First-principles data

| Formula | Symmetry | System | Theory | Remark | Result | lab value |
|---|---|---|---|---|---|---|
| Sc$_{2}$PS | R-3m | - | r²SCAN, quasi-harmonic to first order | - | r2SCAN-calculated average linear thermal expansivity at T = 300 K 10.5 ×10⁻⁶ K⁻¹; mean α$_{L}$ (r²SCAN, 300–1000 K) 11.6 ×10⁻⁶ K⁻¹; mode-averaged Grüneisen parameter at 300 K calculated with the r²SCAN functional 1.54; (∂P/∂T)_V at 300 K (r2SCAN) 3.12 MPa/K | - |
| Zr$_{2}$NbB$_{6}$ | P6/mmm | spin-orbit: if heavy | DFT-r2SCAN | - | electrical resistivity of a square nanowire 8 nm wide at 300 K (r2SCAN, with any SOC correction) 19.7 μΩ-cm | - |
| MnNi$_{2}$Ge$_{3}$(120) slab | Pnma | - | DFT-r2SCAN | - | WF 4.50 eV | - |
| Ba$_{4}$ScNb$_{3}$O$_{12}$ | Im-3m | - | DFT-r2SCAN | - | net transport spin polarization along the majority-spin direction 14 %; lowest intraband plasma frequency over all polarization directions 3.05 eV; largest plasma energy ħω_p along any direction 3.05 eV; resistivity scaling figure of merit ρ$_{0}$ × λ 23.0 10⁻¹⁶ Ω m²; resistivity–mean free path product along the most favorable axis 23.0 10⁻¹⁶ Ω m²; resistivity times electron mean free path along the axis where the product is largest 23.0 10⁻¹⁶ Ω m² | - |
| ordered HgSe$_{0.2}$S$_{0.8}$ | P3m1 | - | Meep, on r²SCAN+rVV10 | - | image contrast of the mask's dense lines 99.8 %; two-pitch best-focus delta of the mask 11.1 nm | - |
| BaSr$_{7}$Ga$_{4}$Nb$_{4}$O$_{24}$ | P-4 | - | PBE0 | without LO-TO splitting | highest optical phonon frequency at Γ 850 cm⁻¹ | - |
| Ca$_{2}$WO$_{5}$ | P2$_{1}$ | - | r²SCAN+U | - | modulus of rigidity (G) 55 GPa; elastic modulus 142 GPa | - |
| Sc$_{2}$WOs$_{3}$ | P6$_{3}$/mmc | - | DFT (LDA) | - | density ρ 14.29 g/cm³; formation energy with respect to competing phases 9 meV per atom; electronic DOS g(E$_{F}$) 0.92 per eV per atom | - |
| BaMg2Sb2 | P-3m1 | temperature: 300, bands: hse06, carriers: electrons, doping: 19 | perturbation theory (r²SCAN) | - | electronic relative permittivity ε$_{el}$ provided to AMSET 8.8 | - |
| Sc3In2Te6 | C2/m | - | r²SCAN+rVV10, from the optical spectrum | - | ħω_p (Drude) 2.10 eV | - |
| Li6Mg2Ta5Sb5O30 | P1 | - | a switching path (energies and Berry phases in r²SCAN) | - | intrinsic ferroelectric switching field E$_{sw}$ 20.1 MV/cm | - |
| Ba$_{2}$PI | R-3m | - | r²SCAN+rVV10 | - | modulus of rigidity (G) 16 GPa; elastic modulus 42 GPa | - |
| CoPt$_{2}$ | P-3m1 | - | DFT-r2SCAN | - | formation energy from the elements -0.11 eV per atom | - |
| Bi$_{3}$InTe$_{4}$ | Pm | - | r²SCAN+rVV10 | - | magnetic moment per atom 0.00 μ_B/atom | - |
| GaSbSe | Pnma | wavelength: 980, thickness: 1000, diameter: 20, bias: 1, gap: HSE06, bands: hse06 | a photodiode's simulation (drift-diffusion, with HSE06's gap and carriers and r²SCAN+rVV10's spectrum) | - | QE at 980 nm 0.00 %; bandwidth-efficiency product 0.00 GHz | - |
| TaNbSiTe$_{4}$ | P2$_{1}$ | - | r²SCAN+rVV10 | - | atomic volume 25.8 A^3/atom | - |
| CaAl$_{4}$ON$_{4}$ | R3m | - | DFT-r2SCAN | - | formation energy from the elements -1.88 eV per atom | - |
| ZrW$_{2}$N$_{4}$ | Pbcn | - | DFT-HSE06 | - | calculated bandgap energy 1.23 eV | - |
| CdSbP | P4$_{1}$2$_{1}$2 | temperature: 300 | Boltzmann equation in PET-MAD, on a structure that the potential relaxed and DFT didn't | - | average κ$_{L}$ at 300 K (MLIP, BTE) 4.70 W m⁻¹ K⁻¹; largest eigenvalue of the κ$_{l}$ tensor at 300 K (MLIP + BTE) 5.05 W m⁻¹ K⁻¹; Boltzmann-transport lattice thermal conductivity κ$_{l}$ along the poorest-conducting direction at 300 K from a machine-learned force field 4.00 W m⁻¹ K⁻¹; lattice thermal conductivity anisotropy ratio κ$_{max}$/κ$_{min}$ at 300 K (BTE, machine-learned potential) 1.26; isotopically pure mean κ$_{L}$ at 300 K (MLIP, BTE) 4.75 W m⁻¹ K⁻¹; phonon ⟨Γ/ω⟩ at 300 K (MLIP, BTE) 1.06 % | - |
| orpiment (arsenic(III) sulfide) | - | - | r²SCAN+rVV10 | - | density ρ 3.46 g/cm³; formation energy with respect to competing phases -27 meV per atom; cohesive energy per atom 3.24 eV per atom | density = 3.46 g/cm³ (orpiment, monoclinic); As2S3 (phase not stated): cohesive energy = 3.32 eV per atom (heats of formation) |
| tritin tetroxide | P4$_{2}$/mbc | - | DFT-HSE06 | - | calculated direct band gap 2.44 eV | - |
| Zr$_{3}$Tl | Pm-3m | - | r²SCAN+rVV10 | - | magnetic moment per atom 0.00 μ_B/atom | - |
| Cu$_{6}$Zn$_{6}$Al | I4/mmm | - | DFT-r2SCAN | - | square root of the Fermi-surface average of v_F² 12.50 10⁵ m/s | - |
| LaIrPt2Si | P4mm | - | DFT-r2SCAN | - | lowest principal value of ρ$_{e}$-ph at 300 K from the r2SCAN functional 10.60 μΩ-cm; r2SCAN electrical resistivity anisotropy ratio (max/min) 1.46; Ziman resistivity ρ$_{e}$-ph at T = 77 K (r²SCAN) 2.45 μΩ-cm; temperature coefficient of resistivity (TCR) due to electron-phonon scattering at 300 K, calculated with r2SCAN 0.360 % per K; Drude relaxation time at 300 K 34.2 fs; Drude plasma frequency calculated with r2SCAN 3.27 eV | - |